Calculated properties

## Ti-doped HfO2 (isolated dopant, Δμ(O) = −4 eV)
VASP (HSE06 single points, Freysoldt) results
remark: Fermi level 2 eV below the conduction edge
E^f: 0.427 eV